Within TM, PdNb2 (Fmmm, no. 69) is found to have a DOS near EF (about ±0.4 eV) of 0.774 states/eV per atom.

Within WC, lanthanum substituting for potassium in MgZn2-type Ag2K (1 in 12) is found to have a DOS near EF (about ±0.4 eV) of 0.341 states/eV per atom.